Calculated properties

When an O atom (bonded to N, and to Si of the surface) of intact adsorbed Co(CO)3(NO) on bare (010) surface of NiSi (space group Pnma, b < a and b < c) (0.89 nm⁻² coverage) is calculated with RPBE ΔSCF on r²SCAN+rVV10 geometries (remark: not checked against measurements; the thin slab distorts; the surface is metastable, as it has a lower form; partly dissociated, with a bond stretched by over 18%; a bond of the surface opens), the chemical shift of the oxygen 1s binding energy relative to oxygen bonded to nitrogen in Co(CO)3(NO) vapour, corrected by adding the work function of the adsorbate-free surface is -4.50 eV.

When an O atom (neighbours Zn at 1.96 Å (which has 4 O), Zn at 1.97 Å (4 O), In at 2.06 Å (4 O); 2.31 Å from the defect) at interstitial H (charge -1; as H on metal; nearest metals In at 1.8 Å, Zn at 2.0 Å, In at 2.2 Å, In at 2.7 Å and Zn at 2.8 Å) in non-crystalline InGaZnO4 is calculated with r²SCAN ΔSCF (remark: not checked against measurements; a learned potential made the glass; usually not the lowest form at this charge; without the cell's charged background, about 0.2 eV higher per unit of positive charge), the O 1s core-level binding energy shift relative to the O average in the defect-free film is -0.80 eV.

We ran r²SCAN ΔSCF on r²SCAN+rVV10 geometries on an O atom (bonded to C and Al; accepting 2 H bonds from O) of intact adsorbed AlMe2(OiPr) on OH-terminated α-cristobalite SiO2(101) bearing 4.9 single Si–OH groups per square nanometer (0.61 nm⁻² coverage) (remark: not checked against measurements) and found that its O 1s binding energy shift relative to O bonded to C and Al in gas-phase AlMe2(OiPr) is 0.06 eV, its initial-state part of the O 1s shift (relative to O bonded to C and Al in gaseous AlMe2(OiPr)) is 0.88 eV and its final-state (screening) part of the O 1s shift (relative to O bonded to C and Al in gaseous AlMe2(OiPr)) is -0.82 eV.

We ran PBEsol ΔSCF on r²SCAN geometries on the H_i–C_O center in monoclinic HfO2 (charge +1, on the O site with 3 Hf at 2.04 to 2.14 Å, atom: O with 1 C at 1.53 Å and 3 Hf at 2.15 to 2.21 Å, 1.5 Å from the defect) (remark: such values missed their lab check) and found that its O 1s core-level shift relative to the same site in the perfect crystal is 1.84 eV and its O 1s core-level binding energy shift relative to the average over O sites in the perfect crystal is 1.61 eV.

When an O atom (bonded to C, and to Al of the surface; one of 2 alike) of intact adsorbed CoCp(CO)2 on bare α-Al2O3(0001) (coverage 0.73 per nm²) is calculated with PBEsol ΔSCF on r²SCAN+rVV10 geometries (remark: not checked against measurements; less sure, as electrons probably drifted into a level that the hole pulls down), the core-level O 1s binding-energy shift (relative to O bonded to C in gaseous CoCp(CO)2) is 0.74 eV.

When the O_i–P_Si center in 4H-SiC (4H polytype, charge -1, on the Si site with 4 C at 1.88 to 1.89 Å, atom: O with 1 P at 1.77 Å, 3 Si at 1.78 to 1.80 Å and 5 C at 2.27 to 2.32 Å, part of the defect) is calculated with r²SCAN ΔSCF (remark: such values missed their lab check), the O 1s core-level shift with respect to O_C in the +2 charge state is -3.95 eV, the initial-state O 1s binding-energy shift with respect to the O_C defect with charge +2 is -4.68 eV and the core-hole screening contribution to the O 1s binding-energy shift with respect to substitutional O_C with charge +2 is 0.73 eV.

When an O atom (bonded to C and Si, and to Rh of the surface) of intact adsorbed SiMe3(OMe) on Rh(111) (clean surface) (1.01 nm⁻² coverage) is calculated with PBEsol ΔSCF on r²SCAN+rVV10 geometries (remark: not checked against measurements), the core-level O 1s binding-energy shift (relative to O bonded to C and Si in gaseous SiMe3(OMe), after adding the adsorbate-free surface's work function) is -0.17 eV.

When an O atom (bonded to 3 Al at 1.83 to 1.90 Å; 2.6 Å from the defect's centre; 4.1 Å into the amorphous Al2O3 from the interface) at an O vacancy (charge 0; 5.8 Å into the amorphous Al2O3 from the interface) in a stack of Al2O3 on cation-terminated In0.5Ga0.5As(001) is calculated with PBEsol ΔSCF on HSE06 geometries (remark: atoms' shifts narrowly missed their lab check; one small model of the interface; the alloy is an ordered stand-in), the O 1s chemical shift from the average binding energy in the bulk-like region of the amorphous Al2O3 in the absence of the defect is -0.27 eV, the O 1s ΔBE (initial-state part, ref. mean BE inside a-Al2O3 without the defect) is 0.19 eV and the total minus initial-state O 1s BE shift, both measured from the mean line inside the amorphous Al2O3 with the defect absent is -0.46 eV.

We ran PBEsol ΔSCF on r²SCAN+rVV10 geometries on an O atom (in CH3O; bonded to C, and to 3 La of the surface; accepting an H bond from O) of reacted MeOH (split into CH3O (on La) and H (on La and O)) on La2O3(0001) (hexagonal phase, clean surface) (0.83 nm⁻² coverage) (remark: its lab check passed, but had no case like this; the substrate's O line converged slowly; other products may be lower; a little less sure, as it converged slowly) and found that its O 1s binding energy shift relative to the substrate peak is 1.78 eV.

We ran HSE06 ΔSCF on r²SCAN geometries on a random atom in a-InGaO (In:Ga = 1:1) (pristine structure) (remark: not checked against measurements; a learned potential made the glass) and found that its mean O 1s core-level binding-energy shift over 32 sites (relative to the O mean in the defect-free film) is 0.05 eV, its O 1s core-level shift (CLS) from the mean O 1s BE of the defect-free film, minimum across 32 sites is -0.89 eV, its O 1s core-level binding energy shift relative to the O average in the defect-free film (maximum over 32 sites) is 1.09 eV, its O 1s binding energy shift scatter (1σ, 32 sites) is 0.48 eV, its average O 1s BE shift for the 7 sites with 2 In and 1 Ga nearest neighbors (vs. the O mean in the defect-free film) is -0.38 eV and its average O 1s BE shift for the 6 sites with 2 In and 2 Ga nearest neighbors (vs. the O mean in the defect-free film) is 0.44 eV.

We ran LAK ΔSCF on r²SCAN geometries on an O atom (bonded to 2 W at 2.10 to 2.23 Å and 2 Hf at 2.19 to 2.40 Å; 1.6 Å into the orthorhombic Hf0.5Zr0.5O2 from the electrode's outer plane that the polarization points away from) in a stack of orthorhombic Hf0.5Zr0.5O2 between W(001) electrodes with 6.0 more O per nm² (remark: atoms' shifts narrowly missed their lab check; one small model of the interface; the stack has a lower, rebuilt form; the shift's zero is unsure by a few tenths of an eV) and found that its O 1s core-level shift relative to the mean binding energy in orthorhombic Hf0.5Zr0.5O2 3 to 5.5 Å from the metal is -0.58 eV.

When an O atom (bonded to 4 Hf at 2.11 to 2.32 Å; 1.9 Å into the amorphous HfO2 from the SiO2/HfO2 interface nearest the channel's upper face) in a stack of HfO2/SiO2 on strained Si0.75Ge0.25(001) lattice-matched in plane to Si is calculated with r²SCAN ΔSCF on HSE06 geometries (remark: atoms' shifts narrowly missed their lab check; one small model of the interface; the alloy is an ordered stand-in; a final state kept from drawing electrons into an empty level; includes this model's interface dipole), the O 1s binding energy shift with respect to the average peak position within the amorphous SiO2 on the upper surface of the channel is -1.22 eV.

When an O atom (neighbours Zn at 1.94 Å (which has 4 O), In at 2.16 Å (7 O), In at 2.20 Å (6 O), In at 2.20 Å (7 O); 3.12 Å from the defect) at an O vacancy holding one H (charge +1; as H on metal; the missing O was bonded to 2 In, 1 Ga and 1 Zn; nearest metals Zn at 1.8 Å, In at 2.0 Å, In at 2.1 Å, Ga at 2.8 Å and Ga at 3.5 Å) in a-InGaZnO (In:Ga:Zn = 3:1:2) is calculated with LAK ΔSCF on r²SCAN geometries (remark: not checked against measurements; a learned potential made the glass; without the cell's charged background, about 0.2 eV higher per unit of positive charge), the O 1s core-level binding energy shift relative to the O average in the defect-free film is -0.43 eV.

When an O atom (neighbours Ga at 1.96 Å (which has 4 O), In at 2.11 Å (5 O), In at 2.16 Å (5 O), In at 2.65 Å (6 O); 1.96 Å from the defect) at an O vacancy (charge +2; the missing O was bonded to 3 In and 1 Ga; nearest metals In at 2.2 Å, In at 2.3 Å, In at 2.4 Å, Ga at 2.4 Å and In at 3.1 Å) in a-InGaZnO (In:Ga:Zn = 4:1:1) is calculated with LAK ΔSCF on r²SCAN geometries (remark: not checked against measurements; a learned potential made the glass; without the cell's charged background, about 0.2 eV higher per unit of positive charge), the O 1s core-level binding energy shift relative to the O average in the defect-free film is 0.69 eV.

We ran HSE06 ΔSCF on an O atom (bonded to 1 H at 1.00 Å and 2 Si at 1.82 to 1.83 Å; bonded to the added H; at the interface) at interstitial H (charge +1; 1.0 Å into the amorphous SiO2 from the interface) in a stack of SiO2/strained-Si0.75Ge0.25(001) (in-plane lattice constant of Si) (remark: atoms' shifts narrowly missed their lab check; one small model of the interface; the alloy is an ordered stand-in) and found that its O 1s BE shift vs. the same atom without the defect is 2.92 eV.

We ran HSE06 ΔSCF on an O atom (bonded to 4 In at 2.15 to 2.22 Å; 4.2 Å from the defect's centre; 2.7 Å into the bixbyite In2O3 from the interface) at an O vacancy with added 2 F (charge 0; 0.8 Å into the amorphous Al2O3 from the interface) in a stack of amorphous Al2O3 film on bixbyite-phase In2O3(001) (remark: atoms' shifts narrowly missed their lab check; one small model of the interface; includes a wider rearrangement of the stack) and found that its core-level O 1s binding-energy shift (relative to the mean line inside the bixbyite In2O3 without the defect) is 0.27 eV.

We ran HSE06 ΔSCF on r²SCAN+rVV10 geometries on an O atom (bonded to H and C, and to Zr of the surface; donating an H bond to O) of intact adsorbed MeOH on bare monoclinic-phase ZrO2 (-111) substrate (0.75 nm⁻² coverage) (remark: not checked against measurements) and found that its O 1s BE shift from O bonded to H and C in methanol vapor is -1.31 eV.

We ran r²SCAN ΔSCF on an O atom (neighbours Zn at 1.92 Å (which has 4 O), Zn at 2.02 Å (4 O), Zn at 2.07 Å (4 O), In at 2.16 Å (5 O)) in amorphous In-Zn oxide (In:Zn = 1:1) (defect-free, quenched sample 1) (remark: not checked against measurements; a learned potential made the glass) and found that its O 1s core-level binding energy shift relative to the O average in the defect-free film is 0.41 eV.

When an O atom (bonded to 2 Si at 1.63 Å with an angle of 130°; 5.9 Å into the amorphous SiO2 from the interface) in a stack of amorphous HfO2 on amorphous SiO2 is calculated with r²SCAN ΔSCF on HSE06 geometries (remark: atoms' shifts narrowly missed their lab check; one small model of the interface; includes this model's interface dipole), the core-level shift (CLS) of O 1s from its mean binding energy at interior sites of the amorphous HfO2 is 1.93 eV.

When the O_i–As_Si center in Si-I (charge +1, atom: O with 2 Si at 1.60 to 1.63 Å, part of the defect) is calculated with r²SCAN ΔSCF (remark: such values missed their lab check; one k-point can split like atoms by about 0.3 eV), the O 1s BE shift referenced to the O_i defect with charge 0 is 0.50 eV, the initial-state component of the O 1s XPS chemical shift, referenced to the oxygen interstitial in the 0 charge state is 0.49 eV and the final-state relaxation contribution to the O 1s BE shift (reference: O interstitial at charge 0) is 0.01 eV.

We ran r²SCAN ΔSCF on r²SCAN+rVV10 geometries on an O atom (in O2; bonded to O, and to As and Ga of the surface) of reacted O3 (split into O2 (on As and Ga) and O (on Ga)) on clean (110) surface of GaAs (0.74 nm⁻² coverage) (remark: not checked against measurements; other products may be lower; less sure, as electrons probably drifted into a level that the hole pulls down) and found that its core-level O 1s binding-energy shift (relative to O bonded to 2 O in gaseous O3) is -9.70 eV and its final-state (screening) part of the O 1s shift (relative to O bonded to 2 O in gaseous O3) is -4.52 eV.

When an O atom (bonded to 1 Sn at 1.92 Å and 2 In at 2.15 to 2.18 Å; bonded to the added Sn; 1.1 Å into the amorphous InGaZnO4 from the interface) at Sn on Ga's site with added H (charge +2; 3.1 Å into the amorphous InGaZnO4 from the interface) in a stack of amorphous SiO2/amorphous InGaZnO4 heterostructure is calculated with PBEsol ΔSCF on HSE06 geometries (remark: atoms' shifts narrowly missed their lab check; one small model of the interface), the O 1s chemical shift from the average binding energy in the bulk-like region of the amorphous InGaZnO4 in the absence of the defect is 0.61 eV, the O 1s ΔBE (initial-state part, ref. mean BE inside a-InGaZnO4 without the defect) is 0.53 eV and the total minus initial-state O 1s BE shift, both measured from the mean line inside the amorphous InGaZnO4 with the defect absent is 0.08 eV.

When an O atom (bonded to H and C; accepting an H bond from N, donating an H bond to O) of intact adsorbed hexafluoroacetylacetone (enol) on Si3N4(0001) (β phase, NH2: 6.0 nm⁻², NH: 6.0 nm⁻²) (0.67 nm⁻² coverage) is calculated with HSE06 ΔSCF on r²SCAN+rVV10 geometries (remark: not checked against measurements; at best metastable, as a reacted form is lower), the core-level O 1s binding-energy shift (relative to O bonded to H and C in gaseous Hhfac) is -4.42 eV.

When an O atom (bonded to H and C, and to 2 Mo of the surface) of intact adsorbed hexafluoroacetylacetone (enol) on Mo(110) surface with a 1/2 ML (2×1) oxygen overlayer in threefold sites (0.89 nm⁻² coverage) is calculated with r²SCAN ΔSCF on r²SCAN+rVV10 geometries (remark: not checked against measurements; at best metastable, as a reacted form is lower), the core-level O 1s binding-energy shift (relative to O bonded to H and C in gaseous Hhfac, after adding the adsorbate-free surface's work function) is -1.60 eV, the initial-state part of the O 1s shift (relative to O bonded to H and C in gaseous Hhfac, after adding the adsorbate-free surface's work function) is 1.12 eV and the final-state (screening) part of the O 1s shift (relative to O bonded to H and C in gaseous Hhfac, after adding the adsorbate-free surface's work function) is -2.72 eV.